formula & symmetry & functional & interband ε2 (3 eV) & interband ε2 (5 eV) \\
\hline
orthorhombic FeScB4 & Pbam & r2SCAN & 15 & 11 \\